Simulation summary

1. Al$_2$CuMn (P4/mmm), (1 1 0) facet, film thickness 7.9 Å: WC magnetic moment per atom 0.60 μB/atom